First-principles data

Within r²SCAN+U, Mo₂WO₆ (P4₂/mnm) (remark: without LO-TO splitting) is found to have an ω_max(Γ) of 819 cm^-1. Within HSE06 with spin–orbit coupling, Ag3PSe4 (Pmn21) is found to have an equilibrium electron-hole pair density of the undoped crystal at 900 K of 1.1e+16 cm⁻³. Within r²SCAN, CuInF6 (R-3) is found to have a u_rms of Cu along c at 298 K of 0.072 Å, a root-mean-square displacement of copper perpendicular to the c axis at 298 K of 0.078 Å, a u_rms of In along c at 298 K of 0.078 Å, a root-mean-square displacement of indium perpendicular to the c axis at 298 K of 0.083 Å, a u_rms of F along c at 298 K of 0.114 Å and a root-mean-square displacement of fluorine perpendicular to the c axis at 298 K of 0.108 Å. Within HSE06 with spin–orbit coupling, free carriers (electrons) in BiNa₃ (Fm3̄m) is found to have a peak relaxation-time-normalized power factor at 300 K of 4.6 ×10¹⁰ W/(m K² s), a peak relaxation-time-normalized power factor at 600 K of 15 ×10¹⁰ W/(m K² s) and a peak relaxation-time-normalized power factor at 900 K of 30 ×10¹⁰ W/(m K² s).